Computed values

Q: What does the study of a defect in HSE06 (with r²SCAN's lattice and size correction) give for a vacant oxygen site (VO) in Mo2La2O9 in P1?
A: The energy distance from the anion vacancy's deepest charge transition level to the closer band edge with the HSE06 hybrid functional is 0.80 eV.